Relaxed structures from a DFT study of interstitial Cu at the Sb core of the 30° Shockley partial in GaSb (F-43m)

They can include metastable forms and reference structures, such as a clean host or a free molecule. Learned potentials proposed many of the starting structures, and made any amorphous part.

The defect in the dipole's cell (CuGa288Sb288, charge +1), relaxed in r2SCAN:
577
Lattice="23.1983 -21.2788 1.0439 21.9976 21.2788 -0.9209 0 0 17.3492" pbc="T T T"
Sb 13.518 10.19 -0.389
Ga 31.075 11.06 -0.314
Sb 18.611 6.641 -0.196
Sb 26.131 6.622 -0.165
Ga 21.124 7.515 -0.163
Ga 28.626 7.5 -0.223
Sb 21.09 10.169 -0.177
Sb 28.592 10.152 -0.227
Ga 23.597 11.047 -0.172
Ga 16.048 11.058 -0.249
Sb 16.07 13.721 -0.22
Ga 26.093 14.586 -0.164
Sb 23.713 3.084 -0.078
Ga 18.698 3.99 -0.121
Ga 26.206 3.97 -0.107
Sb 23.593 13.703 -0.133
Ga 18.595 14.597 -0.145
Sb 26.12 17.243 -0.085
Sb 18.657 17.254 -0.056
Ga 21.179 18.154 -0.027
Ga 16.466 0.438 0.062
Ga 23.831 0.431 0.051
Sb 14.013 -0.486 0.168
Ga 14.044 -3.154 0.305
Ga 29.064 -3.095 0.263
Sb 31.689 -7.498 0.431
Sb 34.226 -3.876 0.432
Ga 11.609 -6.842 0.505
Ga 34.209 -6.561 0.534
Sb 11.636 -4.223 0.532
Sb 9.076 -7.586 0.641
Ga 6.609 -3.132 0.781
Ga 36.772 -3.036 0.928
Sb 6.63 -0.451 0.97
Ga 4.193 0.482 1.056
Sb 44.594 -0.459 1.18
Ga 42.118 0.446 1.244
Sb 4.568 3.122 1.298
Sb 36.933 -0.391 1.405
Ga 7.125 3.987 1.426
Sb 7.178 6.651 1.472
Ga 37.316 4.053 1.62
Sb 37.354 6.691 1.656
Ga 9.706 7.513 1.706
Sb 34.832 3.218 1.824
Ga 32.362 7.56 1.796
Sb 32.341 10.199 1.825
Ga 12.257 11.103 1.754
Sb 12.39 3.051 1.856
Sb 14.818 6.644 1.868
Sb 29.888 6.632 1.935
Sb 17.315 10.181 1.935
Ga 14.896 3.989 1.971
Ga 29.949 3.977 2.004
Sb 22.378 6.625 2.016
Ga 17.34 7.524 1.958
Ga 24.879 7.503 2.005
Sb 24.843 10.156 1.994
Ga 27.342 11.032 1.95
Ga 19.832 11.056 1.989
Sb 19.841 13.713 2.028
Sb 27.329 13.683 1.985
Ga 22.351 14.596 2.047
Sb 10.36 -0.689 2.095
Sb 32.518 -0.436 2.13
Sb 19.953 3.092 2.073
Sb 27.465 3.087 2.065
Ga 22.455 3.972 2.08
Sb 22.4 17.253 2.134
Ga 24.905 18.15 2.113
Sb 25.132 -0.455 2.21
Ga 20.101 0.442 2.242
Ga 27.623 0.434 2.167
Ga 22.764 -17.265 2.346
Sb 17.613 -0.454 2.294
Ga 12.735 0.435 2.283
Sb 20.262 -18.167 2.38
Sb 22.829 -14.61 2.427
Ga 25.337 -13.722 2.439
Ga 22.829 -6.641 2.439
Sb 22.77 -3.987 2.37
Ga 17.759 -3.107 2.398
Ga 25.273 -3.106 2.373
Ga 17.846 -13.709 2.493
Sb 17.852 -11.06 2.52
Sb 25.365 -11.065 2.47
Ga 20.349 -10.177 2.471
Ga 27.879 -10.185 2.516
Sb 20.328 -7.524 2.456
Sb 27.875 -7.527 2.49
Ga 15.315 -6.666 2.536
Sb 15.277 -4.009 2.486
Sb 30.351 -3.977 2.475
Ga 32.861 -3.053 2.528
Ga 30.389 -6.636 2.573
Ga 10.332 -3.289 2.645
Sb 32.939 -11.088 2.683
Ga 12.85 -10.23 2.66
Sb 12.837 -7.587 2.697
Sb 35.476 -7.497 2.738
Ga 34.808 0.705 2.659
Ga 7.822 -6.725 2.829
Sb 7.835 -4.081 2.894
Ga 38.01 -6.651 2.982
Ga 8.095 0.448 3.029
Sb 38.064 -3.991 3.069
Ga 40.613 -3.126 3.166
Sb 3.036 -0.46 3.227
Ga 0.564 0.456 3.288
Sb 40.887 -0.472 3.399
Ga 38.421 0.392 3.501
Sb 8.444 3.059 3.553
Sb 38.538 3.083 3.731
Ga 36.111 7.555 3.845
Ga 11.004 3.898 3.933
Sb 10.998 6.584 3.894
Ga 33.626 4.168 3.984
Sb 33.59 6.775 3.978
Ga 13.519 7.511 4.008
Sb 13.518 10.187 3.951
Ga 31.094 11.047 4.02
Sb 18.604 6.633 4.144
Ga 28.637 7.514 4.11
Sb 28.598 10.164 4.108
Ga 16.043 11.066 4.091
Sb 16.06 13.731 4.123
Sb 16.167 3.091 4.177
Sb 31.21 3.09 4.156
Ga 18.681 3.979 4.221
Ga 26.209 3.969 4.229
Sb 26.143 6.623 4.17
Ga 21.117 7.511 4.176
Sb 21.089 10.167 4.16
Ga 23.596 11.048 4.166
Sb 23.602 13.706 4.202
Ga 18.585 14.598 4.2
Ga 26.106 14.59 4.172
Sb 26.151 17.25 4.25
Ga 31.276 0.408 4.31
Sb 23.718 3.086 4.258
Sb 18.638 17.255 4.296
Ga 21.156 18.152 4.318
Sb 21.395 -0.451 4.397
Sb 28.805 -0.455 4.391
Ga 16.303 0.446 4.434
Ga 23.882 0.436 4.372
Sb 23.998 -18.16 4.506
Ga 26.519 -17.256 4.523
Ga 21.511 -3.103 4.529
Ga 19.02 -17.272 4.568
Sb 19.081 -14.615 4.642
Sb 26.59 -14.602 4.611
Ga 21.579 -13.724 4.605
Sb 21.596 -11.067 4.637
Ga 24.101 -10.182 4.635
Sb 24.086 -7.527 4.617
Ga 19.077 -6.647 4.626
Ga 26.596 -6.65 4.644
Sb 19.021 -3.994 4.564
Sb 26.542 -3.995 4.565
Ga 14.013 -3.13 4.65
Ga 29.048 -3.099 4.607
Sb 13.802 -0.478 4.557
Ga 29.112 -13.724 4.677
Sb 29.154 -11.059 4.698
Ga 16.604 -10.184 4.7
Sb 16.583 -7.534 4.691
Sb 14.12 -11.091 4.795
Ga 31.677 -10.171 4.824
Sb 31.695 -7.497 4.767
Sb 34.245 -3.878 4.766
Ga 11.55 -6.669 4.853
Ga 34.217 -6.562 4.867
Sb 11.532 -4 4.877
Sb 9.072 -7.582 4.979
Ga 6.66 -3.151 5.109
Ga 36.815 -3.079 5.244
Sb 6.895 -0.483 5.229
Ga 34.897 0.699 5.172
Ga 4.4 0.455 5.342
Sb 44.503 -0.458 5.556
Ga 42.026 0.449 5.634
Sb 4.589 3.112 5.629
Sb 37.181 -0.462 5.687
Ga 7.126 3.989 5.698
Sb 7.188 6.651 5.799
Ga 37.344 4.058 5.915
Sb 37.363 6.694 5.99
Ga 9.717 7.51 6.019
Sb 34.874 3.197 6.073
Ga 12.254 11.106 6.089
Sb 12.328 3.029 6.187
Sb 14.802 6.624 6.206
Ga 32.354 7.57 6.181
Sb 32.34 10.206 6.185
Ga 14.853 3.96 6.301
Ga 29.941 3.982 6.303
Sb 22.381 6.625 6.35
Sb 29.881 6.636 6.275
Ga 17.325 7.512 6.294
Ga 24.882 7.502 6.337
Sb 17.31 10.172 6.268
Sb 24.842 10.155 6.329
Ga 19.829 11.048 6.325
Ga 27.341 11.029 6.289
Sb 27.325 13.679 6.328
Sb 32.746 -0.378 6.411
Sb 19.956 3.093 6.406
Sb 27.459 3.087 6.406
Ga 22.456 3.973 6.416
Sb 19.844 13.706 6.36
Ga 22.355 14.594 6.378
Ga 24.913 18.155 6.436
Ga 20.129 0.444 6.54
Sb 22.408 17.251 6.461
Sb 17.649 -0.456 6.564
Sb 25.095 -0.458 6.577
Ga 27.574 0.434 6.55
Sb 20.246 -18.165 6.722
Ga 22.753 -17.263 6.687
Sb 22.767 -3.989 6.713
Ga 17.76 -3.109 6.721
Ga 25.268 -3.109 6.714
Sb 22.823 -14.608 6.767
Ga 17.853 -13.706 6.825
Ga 25.331 -13.713 6.778
Sb 25.366 -11.057 6.807
Ga 20.35 -10.176 6.812
Sb 20.326 -7.524 6.8
Sb 27.885 -7.516 6.826
Ga 22.826 -6.642 6.78
Sb 15.28 -4.013 6.806
Sb 30.374 -3.954 6.806
Ga 12.565 0.423 6.767
Sb 17.853 -11.056 6.86
Ga 27.882 -10.176 6.854
Ga 15.321 -6.668 6.862
Ga 30.402 -6.618 6.905
Ga 32.89 -3.014 6.85
Sb 32.941 -11.091 7.017
Ga 12.85 -10.233 6.963
Sb 12.842 -7.593 6.962
Sb 35.471 -7.496 7.08
Ga 10.304 -3.265 7.143
Ga 7.818 -6.732 7.171
Ga 38.002 -6.647 7.333
Sb 7.816 -4.091 7.262
Sb 38.044 -3.984 7.437
Ga 40.587 -3.114 7.518
Sb 3.097 -0.453 7.484
Ga 7.935 0.479 7.504
Ga 0.622 0.457 7.564
Sb 10.287 -0.67 7.747
Sb 40.763 -0.452 7.797
Ga 38.276 0.483 7.941
Sb 8.39 3.092 7.881
Sb 38.509 3.141 8.083
Sb 10.983 6.592 8.227
Ga 36.11 7.558 8.18
Ga 10.97 3.908 8.258
Ga 33.642 4.005 8.296
Sb 33.626 6.662 8.303
Ga 13.509 7.512 8.339
Sb 13.517 10.187 8.285
Sb 28.593 10.152 8.447
Ga 16.045 11.058 8.425
Ga 31.075 11.059 8.36
Sb 16.176 3.09 8.5
Sb 31.176 3.118 8.482
Sb 18.61 6.64 8.477
Sb 26.131 6.622 8.51
Ga 21.122 7.514 8.511
Ga 28.626 7.5 8.451
Sb 21.088 10.168 8.498
Ga 23.595 11.046 8.503
Sb 16.07 13.721 8.455
Sb 23.592 13.702 8.541
Ga 18.594 14.597 8.53
Ga 26.092 14.585 8.509
Ga 31.404 0.476 8.554
Sb 23.714 3.083 8.597
Ga 18.679 3.988 8.55
Ga 26.207 3.97 8.568
Sb 26.116 17.241 8.589
Sb 18.656 17.254 8.619
Ga 21.177 18.154 8.647
Sb 21.34 -0.452 8.749
Sb 28.911 -0.446 8.688
Ga 23.83 0.431 8.727
Ga 16.464 0.452 8.735
Sb 24.005 -18.16 8.836
Ga 26.522 -17.259 8.846
Sb 14.02 -0.48 8.825
Ga 19.016 -17.268 8.913
Sb 26.594 -14.604 8.937
Ga 21.576 -13.722 8.945
Sb 19.006 -3.99 8.902
Sb 26.554 -3.986 8.9
Ga 21.499 -3.103 8.868
Ga 29.064 -3.095 8.937
Sb 19.076 -14.61 8.982
Ga 29.117 -13.728 9.004
Sb 21.6 -11.066 8.975
Sb 29.154 -11.063 9.033
Ga 16.593 -10.187 9.039
Ga 24.105 -10.179 8.974
Sb 16.567 -7.534 9.032
Sb 24.095 -7.523 8.954
Ga 19.062 -6.645 8.966
Ga 26.605 -6.642 8.978
Ga 14.037 -3.144 8.98
Sb 14.097 -11.072 9.132
Sb 31.689 -7.495 9.104
Sb 34.226 -3.875 9.107
Ga 31.674 -10.169 9.153
Ga 11.609 -6.834 9.175
Ga 34.209 -6.559 9.208
Sb 11.63 -4.219 9.182
Sb 9.079 -7.588 9.314
Ga 6.603 -3.134 9.444
Ga 36.773 -3.036 9.602
Sb 6.642 -0.455 9.609
Ga 4.206 0.482 9.721
Sb 44.592 -0.459 9.857
Ga 42.116 0.446 9.92
Sb 4.558 3.123 9.973
Ga 7.108 3.997 10.033
Sb 36.933 -0.391 10.08
Sb 7.173 6.657 10.144
Ga 37.317 4.053 10.295
Sb 37.354 6.691 10.332
Ga 9.703 7.524 10.344
Ga 12.255 11.104 10.424
Sb 12.36 3.057 10.486
Sb 34.832 3.218 10.499
Sb 14.816 6.644 10.532
Ga 32.362 7.56 10.471
Sb 32.342 10.199 10.5
Ga 14.867 3.988 10.618
Sb 29.888 6.632 10.61
Ga 17.337 7.523 10.629
Sb 17.314 10.18 10.608
Ga 27.342 11.033 10.624
Sb 10.366 -0.675 10.672
Sb 19.951 3.092 10.739
Sb 27.466 3.087 10.74
Ga 29.95 3.977 10.679
Sb 22.377 6.625 10.689
Ga 24.879 7.503 10.679
Sb 24.843 10.157 10.667
Ga 19.831 11.055 10.663
Sb 19.841 13.713 10.702
Sb 27.33 13.685 10.658
Ga 22.351 14.596 10.72
Sb 32.518 -0.436 10.805
Ga 27.624 0.434 10.842
Ga 22.453 3.972 10.752
Sb 22.399 17.253 10.809
Ga 24.904 18.15 10.785
Sb 25.132 -0.456 10.886
Ga 20.098 0.443 10.919
Ga 12.724 0.451 10.924
Ga 22.76 -17.264 11.019
Sb 22.771 -3.987 11.045
Ga 25.273 -3.107 11.048
Sb 17.608 -0.451 10.965
Sb 20.259 -18.167 11.054
Sb 22.828 -14.61 11.101
Ga 25.336 -13.721 11.11
Sb 25.365 -11.065 11.144
Ga 20.35 -10.178 11.146
Sb 20.329 -7.525 11.13
Ga 22.83 -6.641 11.113
Ga 17.759 -3.104 11.07
Ga 17.847 -13.71 11.167
Sb 17.852 -11.06 11.194
Ga 27.878 -10.182 11.189
Sb 27.874 -7.525 11.165
Ga 15.315 -6.662 11.212
Ga 30.389 -6.635 11.247
Sb 15.277 -4.005 11.156
Sb 30.351 -3.977 11.15
Ga 32.861 -3.053 11.203
Ga 12.85 -10.231 11.333
Ga 10.329 -3.265 11.277
Ga 34.808 0.705 11.334
Sb 32.937 -11.081 11.35
Sb 12.838 -7.588 11.363
Sb 35.477 -7.497 11.412
Ga 7.825 -6.722 11.498
Sb 7.839 -4.078 11.555
Ga 38.01 -6.651 11.656
Sb 38.064 -3.991 11.744
Ga 8.112 0.448 11.657
Ga 40.613 -3.126 11.841
Sb 3.045 -0.46 11.893
Ga 0.571 0.455 11.96
Sb 40.888 -0.472 12.075
Ga 38.421 0.393 12.177
Sb 8.427 3.068 12.178
Sb 38.539 3.083 12.407
Ga 10.969 3.937 12.537
Sb 10.989 6.612 12.542
Ga 36.111 7.555 12.52
Sb 13.519 10.188 12.623
Ga 33.627 4.169 12.659
Sb 33.59 6.776 12.653
Ga 13.52 7.512 12.669
Ga 31.094 11.048 12.695
Sb 16.167 3.087 12.821
Sb 31.21 3.09 12.831
Sb 18.603 6.633 12.815
Sb 26.143 6.624 12.844
Ga 28.637 7.514 12.785
Sb 21.089 10.167 12.833
Sb 28.598 10.165 12.782
Ga 23.597 11.048 12.84
Ga 16.044 11.067 12.764
Sb 16.06 13.731 12.797
Ga 26.107 14.591 12.844
Sb 23.717 3.086 12.93
Ga 18.683 3.978 12.888
Ga 26.209 3.969 12.903
Ga 21.117 7.511 12.85
Sb 23.603 13.706 12.876
Ga 18.586 14.599 12.875
Sb 26.153 17.251 12.922
Ga 23.882 0.436 13.047
Ga 31.276 0.409 12.985
Sb 18.639 17.256 12.971
Ga 21.158 18.152 12.993
Sb 21.394 -0.451 13.071
Sb 28.806 -0.455 13.066
Ga 16.296 0.445 13.107
Sb 23.991 -18.161 13.181
Ga 19.02 -17.272 13.244
Ga 26.508 -17.257 13.19
Sb 19.021 -3.993 13.236
Sb 26.543 -3.996 13.241
Ga 21.512 -3.103 13.204
Sb 13.781 -0.468 13.206
Sb 19.081 -14.615 13.317
Sb 26.587 -14.602 13.283
Ga 21.58 -13.724 13.28
Ga 29.107 -13.716 13.342
Sb 21.597 -11.067 13.312
Ga 24.102 -10.182 13.31
Sb 24.087 -7.527 13.292
Ga 19.077 -6.646 13.301
Ga 26.597 -6.65 13.319
Ga 14.023 -3.121 13.323
Ga 29.049 -3.099 13.282
Sb 29.152 -11.055 13.372
Ga 16.604 -10.184 13.374
Sb 16.584 -7.534 13.364
Sb 31.695 -7.495 13.441
Sb 34.245 -3.878 13.441
Sb 14.119 -11.089 13.469
Ga 31.676 -10.17 13.493
Ga 11.55 -6.674 13.517
Ga 34.217 -6.562 13.541
Sb 11.542 -3.998 13.505
Sb 9.071 -7.58 13.65
Ga 6.663 -3.15 13.766
Ga 34.897 0.699 13.847
Ga 36.815 -3.08 13.918
Sb 6.911 -0.484 13.87
Ga 4.41 0.452 14.009
Sb 44.508 -0.458 14.229
Ga 42.03 0.448 14.309
Sb 4.581 3.111 14.295
Ga 7.114 3.99 14.311
Sb 37.181 -0.462 14.363
Sb 7.178 6.65 14.466
Ga 37.344 4.058 14.591
Sb 34.874 3.197 14.748
Sb 37.364 6.695 14.665
Ga 9.702 7.518 14.665
Sb 12.368 3.112 14.779
Ga 12.255 11.105 14.762
Sb 14.802 6.631 14.878
Sb 29.881 6.637 14.949
Ga 32.354 7.571 14.856
Sb 17.311 10.174 14.942
Sb 32.34 10.207 14.859
Ga 14.956 3.971 14.989
Ga 29.94 3.982 14.977
Sb 22.381 6.626 15.024
Ga 17.332 7.514 14.968
Ga 24.883 7.502 15.012
Sb 24.843 10.155 15.004
Ga 19.831 11.048 14.999
Ga 27.342 11.029 14.964
Sb 19.846 13.706 15.035
Sb 27.323 13.68 15.002
Sb 32.746 -0.379 15.086
Sb 19.956 3.092 15.077
Sb 27.458 3.087 15.08
Ga 22.457 3.973 15.088
Ga 22.356 14.594 15.053
Sb 22.411 17.252 15.136
Ga 24.917 18.156 15.11
Sb 17.645 -0.457 15.235
Ga 20.128 0.443 15.214
Ga 27.574 0.434 15.224
Sb 25.096 -0.458 15.251
Sb 20.246 -18.165 15.399
Ga 22.753 -17.264 15.364
Sb 22.823 -14.608 15.442
Sb 22.767 -3.989 15.387
Ga 17.762 -3.111 15.395
Ga 25.268 -3.109 15.389
Ga 12.605 0.418 15.441
Ga 17.854 -13.706 15.5
Ga 25.331 -13.713 15.451
Sb 17.854 -11.057 15.534
Sb 25.366 -11.057 15.482
Ga 20.351 -10.176 15.487
Ga 27.882 -10.177 15.531
Sb 20.326 -7.524 15.474
Sb 27.885 -7.516 15.503
Ga 15.322 -6.671 15.535
Ga 22.827 -6.643 15.455
Sb 15.281 -4.015 15.477
Sb 30.375 -3.955 15.481
Ga 32.89 -3.014 15.525
Ga 12.849 -10.23 15.637
Sb 12.84 -7.588 15.634
Ga 30.403 -6.62 15.581
Sb 32.939 -11.085 15.691
Sb 35.471 -7.496 15.754
Ga 7.818 -6.735 15.845
Ga 10.326 -3.378 15.789
Sb 7.806 -4.087 15.931
Ga 38.002 -6.647 16.007
Sb 38.044 -3.984 16.112
Cu 10.534 1.729 16.083
Ga 40.587 -3.115 16.192
Sb 3.107 -0.452 16.156
Ga 7.884 0.447 16.181
Ga 0.628 0.456 16.238
Sb 10.231 -0.771 16.545
Sb 40.764 -0.452 16.47
Sb 8.34 3.104 16.533
Ga 38.277 0.483 16.616
Sb 38.51 3.141 16.758
Sb 10.974 6.642 16.898
Ga 36.109 7.56 16.854
Ga 11.088 3.998 16.974
Ga 33.642 4.005 16.97
Sb 33.625 6.662 16.977
Ga 13.524 7.515 17.022
Ga 31.404 0.476 17.228
Sb 16.198 3.08 17.202
Sb 31.176 3.119 17.157
Sb 21.341 -0.452 17.422
Sb 28.911 -0.446 17.363
Sb 24.011 -18.161 17.512
Ga 26.529 -17.257 17.52
Ga 21.499 -3.103 17.542
Ga 19.016 -17.268 17.589
Sb 26.594 -14.603 17.612
Ga 21.577 -13.722 17.62
Sb 21.601 -11.066 17.65
Ga 24.105 -10.179 17.649
Sb 24.095 -7.523 17.629
Ga 19.062 -6.645 17.64
Sb 19.006 -3.99 17.577
Sb 26.554 -3.986 17.575
Sb 19.077 -14.611 17.658
Ga 29.117 -13.734 17.679
Sb 29.155 -11.067 17.709
Ga 16.593 -10.188 17.712
Sb 16.567 -7.535 17.706
Ga 26.605 -6.642 17.654
Sb 14.096 -11.07 17.806
Ga 31.676 -10.174 17.834
